{"formula": "4H-SiC", "case": "Mg_Si-C_i pair, 4H polytype, charge -1, spin 1/2, on the quasi-cubic site of Si, about Cs symmetry, nucleus: Si with 4 C at 1.82 to 1.91 Å, 3.28 Å from the atom with the most spin, mean of 2 alike", "xc": "PBEsol on HSE06 geometries", "remark": "rough, as it's sensitive to the k-mesh; the isotropic part lacks core polarization", "A_iso(²⁹Si) [MHz]": -13.6, "silicon-29 dipolar hyperfine coupling constant (A∥ − A_iso)/2 [MHz]": -0.20}